First-principles data

| compound | space group | system | method | remark | result |
|---|---|---|---|---|---|
| CdZn₅SSe₅ | P3m1, #156 | In-on-Zn substitution (site 1 of 5), site fraction 1/15 | r2SCAN meta-GGA | - | substitution energy E_sub 1.52 eV |
| KAgCO3 | Ibca | - | r2SCAN meta-GGA | - | ΔHf -1.44 eV/atom |
| ordered Mg₀.₅Cd₀.₅Se | P4̄m2, #115 | Sb-on-Se substitution, site fraction 1/16 | DFT (PBEsol) | - | theoretical maximum gap around the Fermi energy 0.864 eV; theoretical electronic gap between occupied and empty levels 0.000 eV |
| Ti4In9Hg | Pm | close pair | r2SCAN meta-GGA | doubtful: the reference from which the result counts may be unsound | pair binding energy (negative = bound) 0.031 eV |
| NaYTl₂Cl₆ | R3̄, #148 | (112̄0) surface plane, film thickness 15.0 Å | HSE06 hybrid DFT | - | IP 7.58 eV |
| SnTe2 | P-3m1 | (0001) surface, 22.8 Å film | HISS | - | theoretical energy band gap 0.00 eV |
| AgCuHgGeTe₄ | I4̄, #82 | - | HSE06 hybrid DFT | - | theoretical maximum gap around the Fermi energy 0.222 eV; theoretical electronic gap between occupied and empty levels 0.222 eV |
| PdSn | P6₃/mmc, #194 | (101̄0) surface plane, film thickness 3.5 Å | PET-MAD-S 1.6 (machine-learned potential) | - | surface energy γ 1.01 J/m^2 |
| Au4Ag3Al | P4/mmm | neutral Al-on-Au antisite (12-fold site), 32-atom cell | DFT (PBEsol) | - | DOS within ~0.4 eV of EF 0.272 states/eV per atom |
| SrRhSn | P4/nmm, #129 | (100) surface plane, film thickness 9.0 Å | MS-PBEl | - | DOS within ~0.2 eV of EF 0.504 states/eV per atom |
| Mg₃Y₃PdGa₂ | P31m, #157 | neutral Mg on the Ga site, relative to the pure elements, supercell of 27 atoms | optB88-vdW | doubtful: it includes the strain energy of another functional's geometry | formation energy 1.91 eV |
| Mg₆LaCu₂ | P4/mmm, #123 | - | SevenNet-l3i5 (machine-learned potential) | - | bulk elastic modulus 46 GPa |
| ZrTi3B2 | Cm | - | r2SCAN meta-GGA | - | ΔHf -0.51 eV/atom |
| Mg4PdBi | C2/c | (001) surface, 7.9 Å film | r²SCAN+SOC | - | work function Φ 3.80 eV |
| Rh2Sn | Pnma | - | SCAN | doubtful: it includes the strain energy of another functional's geometry | ΔHf -0.35 eV/atom |
| delafossite YCuO2 | R-3m | Br substituting for O, 1 in 14 | r2SCAN meta-GGA | - | unit-cell edge length a 3.553 angstrom; lattice parameter c 17.24 angstrom; mean nearest-neighbor distance dNN of the dopant site 2.141 angstrom; change in cell volume per atom 2.633 % |
| Cu₂HgGeS₂Te₂ | Fmm2, #42 | (110) surface plane, film thickness 11.6 Å | DFT (PBEsol) | - | surface energy γ 0.39 J/m^2 |
| YSc₄ | I4/m, #87 | (110) surface plane, film thickness 15.5 Å | PET-OMAD-S (machine-learned potential) | - | surface energy γ 1.34 J/m^2 |
| ZrFe₂Sn | Fm3̄m, #225 | - | HSE06 hybrid DFT | - | mean atomic volume 14.7 Å³ per atom |
| La₂SnI₂ | P3̄m1, #164 | two-dimensional structure, 2-layer | PET-OMat-S+D3(BJ) (machine-learned potential) | - | energy of cleavage 0.23 J/m^2 |
| Cu₂GeSe₃ (copper germanium selenide) | P31m, #157 | Bi-on-Ge substitution, site fraction 1/6 | r²SCAN+SOC | doubtful: it includes the strain energy of another functional's geometry | substitution energy E_sub 0.01 eV |
| AlGeO₃ | P3̄1m, #162 | (101̄0) surface plane, film thickness 8.4 Å | WC | doubtful: it includes the strain energy of another functional's geometry | surface energy γ 1.35 J/m^2 |
| 6R-calcium disilicide | R3̄m, #166 | Na-on-Ca substitution, site fraction 1/8 | r2SCAN meta-GGA | - | DOS within ~0.4 eV of EF 0.119 states/eV per atom |
| ZrTa₃Nb₄ | P4/mmm, #123 | Ti-on-Zr substitution, site fraction 1/4 | r²SCAN+SOC | - | DOS within ~0.4 eV of EF 1.441 states/eV per atom |